First-principles data

DFT (r2SCAN) run on RbAsO2 (space group Pbcm), neutral As vacancy, 32-atom cell, from the pure elements finished: formation energy = 6.29 eV
r2SCAN+SOC run on Pd3AgCu2 intermetallic (space group P-3m1), Pd_Ag^{0} center, 54-atom cell, from the pure elements (remark: doubtful: it includes the strain energy of another functional's geometry) finished: formation energy = -0.09 eV
MACE-MPA-0 (machine-learned potential) run on Cr3Co intermetallic (space group Pm-3n), V_Co^{0} center, 32-atom cell, Cr-rich finished: formation energy = 2.87 eV
PET-OMAD-S (machine-learned potential) run on Ca2La3Sn3 intermetallic (space group P63/mcm), V_Ca^{0} center, 32-atom cell, from the pure elements finished: formation energy = 1.63 eV
DFT (r2SCAN) run on Ge7SiC4 (space group P3m1), neutral C vacancy (site 1 of 4), 36-atom cell, from the pure elements finished: formation energy = -3.03 eV
DFT (r2SCAN) run on ordered CdSnP0.5Sb1.5 (space group C2), V_Cd^{0} center, 32-atom cell, from the pure elements (remark: doubtful: it includes the strain energy of another functional's geometry) finished: formation energy = 1.74 eV
r2SCAN+rVV10 run on ZrTeSe4 (space group C2/m), neutral Te vacancy, 36-atom cell, from the pure elements (remark: doubtful: it includes the strain energy of another functional's geometry) finished: formation energy = 1.32 eV
DFT (r2SCAN) run on Sc2SbBi (space group R-3m), V_Sc^{0} center, 28-atom cell, from the pure elements finished: formation energy = 3.66 eV
MACE-MPA-0 (machine-learned potential) run on Cd8S5SeTe2 (space group Pmm2), neutral Se-on-Te antisite, 32-atom cell, from the pure elements finished: formation energy = -0.36 eV
MACE-MPA-0 (machine-learned potential) run on Ga3AlPAs3 (space group Pc), neutral As vacancy (next to 2 Al and 2 Ga), 32-atom cell, from the pure elements finished: formation energy = 2.13 eV
PET-OMat-S (machine-learned potential) run on Sr2RhZn intermetallic (space group R3m), V_Zn^{0} center, 28-atom cell, from the pure elements finished: formation energy = 1.41 eV
LAK run on NaCl-type SnSe, V_Sn^{0} center, 32-atom cell, Sn-rich (remark: doubtful) finished: formation energy = 0.73 eV
r2SCAN+rVV10 run on Ni2AuIn2 intermetallic (space group P3m1), V_Au^{0} center (11-fold site), 30-atom cell, from the pure elements finished: formation energy = 1.84 eV
DFT-PBEsol run on SnZrGe2O7 (space group C2), Sn_i^{0} center, 33-atom cell, from the pure elements finished: formation energy = 3.11 eV
r2SCAN+SOC run on hafnium tantalum carbide (HfTa5C6) (space group P4/mmm), V_C^{0} center (site 2 of 4), 48-atom cell, from the pure elements (remark: doubtful: it includes the strain energy of another functional's geometry) finished: formation energy = 0.98 eV
PET-OMat-S (machine-learned potential) run on YRuIn3 intermetallic (space group Pm-3m), V_Y^{0} center, 30-atom cell, from the pure elements finished: formation energy = 1.57 eV
hybrid DFT (HSE06) run on Ca2GeS4 (space group P21), V_S^{0} center (site 1 of 4), 28-atom cell, from the pure elements finished: formation energy = 1.98 eV
DFT-PBEsol run on CaLaPt2Ni6B2 (space group P6/mmm), V_Ni^{0} center, 36-atom cell, from the pure elements finished: formation energy = 2.01 eV
DFT (r2SCAN) run on LaRhAl11 intermetallic (space group P-1), V_Al^{0} center (next to 8 Al and 2 Rh), 26-atom cell, from the pure elements finished: formation energy = 0.46 eV
PET-OMAD-S (machine-learned potential) run on CaF2-type NiSi2, V_Ni^{0} center, 24-atom cell, Si-rich (remark: doubtful) finished: formation energy = 0.96 eV
DFT-PBEsol run on niobium germanide (Nb8Ge) (space group Fmmm), V_Nb^{0} center (next to 1 Ge and 13 Nb), 36-atom cell, Ge-rich finished: formation energy = 2.80 eV
DFT (r2SCAN) run on Mo7Ag intermetallic (space group P4/mmm), V_Mo^{0} center (site 2 of 3), 32-atom cell, Mo-rich finished: formation energy = 3.04 eV
r2SCAN+D4 run on strontium aluminum silicide (Sr2Al7Si) (space group P-4m2), V_Al^{0} center (site 4 of 5), 40-atom cell, from the pure elements finished: formation energy = 0.53 eV
DFT-PBEsol run on Ag7Al intermetallic (space group P-1), N_i^{0} center, 24-atom cell, Ag-rich finished: formation energy = 1.88 eV